DFT results

r²SCAN run on W2RuNi (space group I4/mmm) finished: crystal density = 15.74 g/cc, avg. NN distance r_NN = 2.698 Å, lattice parameter a = 3.820 Å, cell length c = 7.623 Å, mean distance between the nickel site and the 12 closest atoms = 2.699 Å
r²SCAN run on Ga2AlP2As (space group I-4m2, No. 119), external pressure of 3 GPa finished: volume = 20.4 Å3/atom